bare Mo(110), benzaldehyde adsorbed, 1.12 nm² cell | r²SCAN+rVV10 | closest O···Mo contact, O of the molecule to Mo of the surface: 1.98 Å | closest C···Mo contact, C of the molecule to Mo of the surface: 2.17 Å | maximum adsorption-induced O–C bond stretching in the molecule: 12 % | q_Bader of the adsorbed molecule: -1.69 e